Simulation summary

Formula & Case & Functional & Remark & Result \\
\hline
β-Si3N4(0001) with 6.0 NH2 and 6.0 NH per nm² & reaction N-Hf(C5H5)(NMe2)2* + NH3 → N-Hf(C5H5)(NH2)(NMe2)* + HNMe2 (co-reactant's ligand exchange; following N-H* + HfCp(NMe2)3 → N-Hf(C5H5)(NMe2)2* + HNMe2; the grafted Hf is bonded to one NH of the surface), 1.50 nm² cell & rev-vdW-DF2//r2SCAN+rVV10 & r2SCAN+rVV10 missed its lab check on barriers & E$_a$ from the adsorbed state 0.76 eV; E$_{TS}$ relative to separated reactants 0.45 eV; E$_a$,rev (from adsorbed products) 0.31 eV; overall reaction barrier, maximum energy rise from any state to a subsequent state, including product desorption 0.76 eV \\
Si0.5Ge0.5(100), with OH on each dimer's Si and H on its Ge, on alternate sides of the row & etch step (*Ge)(*GeH)(*Si)Si(OH) + HBr(g) → (*Ge)(*GeH)SiBr(OH) + *SiH (HBr breaking the Si-Si back bond), at the Si that starts bonded to O at 1.66, Si at 2.36, Ge at 2.40 and Ge at 2.47 Å, whose 2.36 Å bond breaks, 1.22 nm² cell & HSE06-D3(BJ)//r2SCAN+rVV10 & r2SCAN+rVV10 missed its lab check on barriers; a lower path may exist; one random arrangement of the alloy; other bonds change too & E$_a$ (from the adsorbed state) 1.26 eV; TS energy relative to isolated reactants 0.76 eV; back-reaction barrier 1.39 eV \\
Cl/Si(001)-(2×1), Cl-covered everywhere but the reaction site & reaction SiH2I2(g) → SiH2I* + I* (dissociative adsorption) at the two atoms of one dimer (bare Si and bare Si), surface supercell of 2.36 nm² & r2SCAN+rVV10 & this method missed its lab check on barriers & E$_a$ from the adsorbed state 0.06 eV; E$_{TS}$ relative to separated reactants -0.88 eV; reverse barrier height E$_b$,rev 1.62 eV \\
Cu2O(100) with 5.6 bridging OH per nm² (a model of copper's native oxide) & reaction Ru(EtCp)(NC4H4) → Ru(NC4H4)* + EtCp* (Ru(EtCp)(NC4H4) = (ethylcyclopentadienyl)(pyrrolyl)ruthenium), 1.43 nm² cell & rev-vdW-DF2//r2SCAN+rVV10 & r2SCAN+rVV10 missed its lab check on barriers & activation barrier relative to the adsorbed state 3.53 eV; E$_{TS}$ relative to the separated reactants 2.56 eV \\
α-cristobalite SiO$_2$(101) slab terminated with NH$_2$ at 4.9 groups/nm² & reaction NH2* + BuSH → SBu* + NH3 (BuSH = butanethiol), supercell area of 1.63 nm² & HSE06-D3(BJ)//r2SCAN+rVV10 & r2SCAN+rVV10 missed its lab check on barriers; a higher saddle may lie on the way; the slab has a lower form; the surface is metastable, as it has a lower form & activation barrier relative to the adsorbed state 0.99 eV; E$_{TS}$ relative to the separated reactants 0.27 eV \\
a-Al$_2$O$_3$ slab with 7.2 surface OH per nm² & reaction Mo(C6H6)2 → Mo(C6H6)* + C6H6 at a full inhibitor layer of bis(dimethylamino)dimethylsilane (bound by SiMe2(NMe2)2 + H* → SiC4H12N* + C2H7N; 1.8 per nm²), less one molecule per cell,, supercell area of 1.11 nm² & rev-vdW-DF2//r2SCAN+rVV10 & not checked against measurements; from a constrained structure, not a true saddle; one patch of a glass that a learned potential made; the slab has a lower form; the true top may be higher & activation barrier relative to the adsorbed state 0.99 eV \\
a-HfO$_2$ slab with 6.7 surface OH per nm² & reaction O-H* + Hf(NMe2)4 → O-Hf(NMe2)3* + HNMe2 (Hf(NMe2)4 = tetrakis(dimethylamido)hafnium) at a full inhibitor layer of 1,3-dimethylimidazol-2-ylidene (bound by IMe + H* → C5H9N2*; 0.8 per nm²), supercell area of 1.19 nm² & rev-vdW-DF2//r2SCAN+rVV10 & not checked against measurements; crowded by its periodic images; one patch of a glass that a learned potential made & activation barrier relative to the adsorbed state 0.08 eV \\
(100) surface of β-ZrF$_4$ & ligand transfer F* + AlCl(CH3)2 → CH3* + AlFCl(CH3), which hands CH3 to a top Zr atom (originally bonded to 6 F), cell area 1.54 nm² & HSE06-D3(BJ)//r2SCAN+rVV10 & r2SCAN+rVV10 missed its lab check on barriers; a higher saddle may lie on the way; the barrier may be largely the molecule's release from another site & E$_a$ from the adsorbed state 0.93 eV; transition state energy with respect to the separated reactants -0.81 eV; reverse activation barrier relative to the adsorbed products 0.61 eV; overall activation energy with desorption included, taken as the largest climb from any state to a later one 2.13 eV \\
Cl-covered Si(001)-(2×1) whose reaction site has one C atom directly underneath & reaction H2(g) + Cl* → H* + HCl(g) (exchange with a surface group; the two bonds swap partners) at a surface Si atom, surface supercell of 2.36 nm² & rev-vdW-DF2//r2SCAN+rVV10 & not checked against measurements & E$_a$ from the adsorbed state 1.87 eV; E$_{TS}$ relative to separated reactants 1.83 eV; E$_a$,rev (from adsorbed products) 1.26 eV \\
bare β-Ga2O3(010) & reaction Hf(NMe2)4 → Hf(NMe2)3* + NMe2* (dissociative adsorption), 1.37 nm² cell & rev-vdW-DF2//r2SCAN+rVV10 & r2SCAN+rVV10 missed its lab check on barriers; a lower path may exist; the saddle may be that of another motion & E$_a$ from the adsorbed state 0.28 eV; E$_{TS}$ relative to separated reactants -4.04 eV; reverse barrier height E$_b$,rev 1.77 eV \\
Ge(100) (2×1) dimer surface, one SH and one H per dimer, SH on the same-side atom of successive dimers & reaction S-H* + SiMe3(NMe2) → S-SiMe3* + HNMe2 (first ligand exchange), surface supercell of 1.28 nm² & HSE06-D3(BJ)//r2SCAN+rVV10 & r2SCAN+rVV10 missed its lab check on barriers; a barrierless path may exist; a lower path may exist; the saddle covers only part of the step & energy barrier measured from an intermediate 0.72 eV; E$_{TS}$ relative to separated reactants -0.05 eV; E$_a$,rev (from adsorbed products) 0.96 eV; overall reaction barrier, maximum energy rise from any state to a subsequent state, including product desorption 0.72 eV \\
fluorinated wurtzite ZnO(10-10), with 11.9 F per nm² & ligand transfer F* + SiHCl(CH3)2 → H* + SiFCl(CH3)2, which hands H to a top Zn atom (originally bonded to 4 F and 1 O), 1.34 nm² cell & rev-vdW-DF2//r2SCAN+rVV10 & r2SCAN+rVV10 missed its lab check on barriers; other bonds change too; the surface is metastable, as it has a lower form & E$_a$ from the adsorbed state 0.59 eV; transition state energy with respect to the separated reactants 0.14 eV; reverse activation barrier relative to the adsorbed products 0.87 eV; overall activation energy with desorption included, taken as the largest climb from any state to a later one 0.62 eV \\